Simulation summary

HSE06 run on monoclinic PtNi5GeSi5 (Pm), neutral B interstitial, supercell size: 24 atoms finished: density of states within about 0.4 eV of the Fermi level = 0.242 states/eV per atom
HSE06 run on orthorhombic CoPt3 (Pmmm) (remark: doubtful: it includes the strain energy of another functional's geometry) finished: formation energy = -0.29 eV per atom
HSE06 run on Cr3Si-type Mo3Pt, Au substitutional on Pt, sublattice concentration 1/8 finished: density of states within about 0.4 eV of the Fermi level = 0.770 states/eV per atom
HSE06 run on monoclinic Cs2SrSn2Se4 (010) (C2/m), d_slab = 4.2 Å (remark: doubtful: the cells may differ in a second way, such as a distortion that only some of them made, so their differences needn't come from the stated change) finished: ionization potential = 4.60 eV
r²SCAN run on tetragonal PdPtIn2 (P4/mmm) finished: density of states within about 0.4 eV of the Fermi level = 0.315 states/eV per atom, energy of mixing from PdIn and PtIn in the Pm-3m structure = -8.605 meV/atom
HSE06 run on monoclinic Sn3GeSi2 (010) (Cm), hydrogen-terminated film, 8.5 Å thick finished: calculated smallest direct gap = 1.578 eV
HSE06 run on InGaSb2 (Pmc21), (110) surface, 3.9 Å film finished: calculated smallest direct gap = 2.103 eV [measured: bulk Ga0.5In0.5Sb (alloy, F-43m): band gap = 0.43 eV]
PBEsol run on TiCrP (P-62m) finished: density of states within about 0.4 eV of the Fermi level = 0.582 states/eV per atom, shear modulus (Hill average) = 135.1 GPa, Young's modulus (Hill average) = 337.0 GPa, elastic constant C11 = 403.8 GPa, elastic constant C12 = 147.1 GPa, elastic constant C13 = 144.0 GPa
SCAN+rVV10 run on tetragonal CdPbS2 (P4/mmm) finished: density of states within about 0.4 eV of the Fermi level = 0.114 states/eV per atom, energy of mixing from PbS and CdS in the Fm-3m structure = 77.77 meV/atom
r²SCAN run on rhombohedral B4PAsSb2 (R3m), neutral Sb vacancy (site 2 of 2), supercell size: 32 atoms finished: net spin moment of the cell = 1 μB
HSE06 run on orthorhombic Ni5Al3 (100) (Pbam), d_slab = 12.4 Å finished: density of states within about 0.2 eV of the Fermi level = 0.369 states/eV per atom
GAM run on Au7AgIn2Sb2 (C2/m), Ge substituting for Sb, 1 in 4 (remark: doubtful: it includes the strain energy of another functional's geometry) finished: substitution energy = 0.20 eV
optPBE-vdW run on tetragonal Ag2AlBO4 (100) (I-4), d_slab = 7.2 Å finished: ionization potential = 5.76 eV
r²SCAN run on Ca3SiN3 (R-3) finished: hole mass (harmonic mean over directions) = 1.003 m_e, shear modulus (Hill average) = 61.64 GPa, Young's modulus (Hill average) = 151.1 GPa, elastic constant C11 = 183.9 GPa, elastic constant C12 = 51.49 GPa, elastic constant C13 = 54.22 GPa
PET-MAD-S 1.6+D3(BJ) (machine-learned potential) run on rhombohedral ZrSeHI (R3m), 2D form, 1 ML finished: cleavage energy = 0.37 J/m²
WC run on RuFeRhGa (F-43m), (110) surface, 8.4 Å film finished: net magnetic moment = 0.95 μB per atom